When SnIn₂AgAu₂ (space group No. 160) (-3.6% biaxial strain in the (0001) plane) is calculated with r²SCAN (remark: doubtful), the energy difference ΔE with respect to the unstrained lattice is 15.23 meV per atom.
We ran BEEF-vdW on Sb₄S₃Se₂Te (space group No. 156) (+0.75% uniaxial strain along [1-100]) and found that its energy difference ΔE with respect to the unstrained lattice is 0.267 meV per atom and its uniaxial normal stress (compression negative) is 0.373 GPa.
When ZnCu₃Ni₄ (space group No. 139) (-2.4% biaxial strain in the (100) plane, other dimensions held) is calculated with MACE-MPA-0 (machine-learned potential), the energy difference ΔE with respect to the unstrained lattice is 16.90 meV per atom and the average in-plane stress (σxx + σyy)/2 (tensile > 0) is -10.46 GPa.
We ran OFR2 on rock-salt tin telluride (space group No. 225) (-2.4% uniaxial strain along [001], other dimensions held) and found that its energy difference ΔE with respect to the unstrained lattice is 7.619 meV per atom and its uniaxial normal stress (compression negative) is -3.573 GPa.